Calculated properties

When the $\mathrm{Mo_{Hf}}$ defect in monoclinic hafnia (P2$_{1}$/c, no. 14) (N↑ − N↓ equivalent to 0 μB at q = +2 and 1 μB at q = +1) is calculated with r²SCAN (remark: the host also self-traps holes; such energies were too low in their lab check), the vertical emission energy for radiative hole capture at charge state +1 is 0.63 eV and the vertical valence-band-to-defect transition energy, initial charge +2 is 2.29 eV.